DFT results

| formula | symmetry | case | functional | result |
|---|---|---|---|---|
| rutile GeO2 | P42/mnm | -1% uniaxial strain along [001] | SG4 | ΔE vs. the undeformed cell 1.287 meV/atom; uniaxial stress (tension positive) -4.286 GPa |
| In2C3N6 | C2/m, #12 | uniaxially strained by +3% along [100], zero transverse strain | r2SCAN+D4 | ΔE vs. the undeformed cell 4.085 meV/atom; uniaxial stress (tension positive) 3.554 GPa |
| Nb2FePtSn2 | I-42d | +1.5% biaxial strain in the (100) plane | r2SCAN+rVV10 | ΔE vs. the undeformed cell 7.663 meV/atom; mean in-plane stress σ∥ (positive = tensile) 4.303 GPa |
| zinc-blende ZnS | - | biaxially strained by -1% in the (110) plane | MS-PBEl | ΔE vs. the undeformed cell 1.918 meV/atom; mean in-plane stress σ∥ (positive = tensile) -1.320 GPa |